First-principles data

According to r2SCAN, NiRuW in P21/m (remark: the magnetic order is undecided) has a net moment of 0.09 μB/atom.

According to r2SCAN, BaI4Rb2 in I-42d has a net moment of 0.00 μB/atom.

According to HSE06, Ba2GdNO5Ru in I4mm has a calculated band gap of 1.48 eV.

According to PBEsol, CuFeGe2Y in P21/m has an energy of formation of -0.54 eV/atom.